Simulation summary

HSE06 predicts that missing O atom with 2 H atoms added, near the boundary of amorphous Al₂O₃ on amorphous InGaZnO₄ (2.4 Å into the a-InGaZnO₄ from interface 1) (remark: one site in one model; a nearby site is lower; a lower state of another sort isn't counted; a lower structure may be missing; includes a wider rearrangement of the stack; not checked against measurements) has a binding energy relative to 2 separated H interstitials 4.7 Å deep in amorphous InGaZnO₄ (positive for binding), with the Fermi level at the a-InGaZnO₄ CBM of -0.19 eV.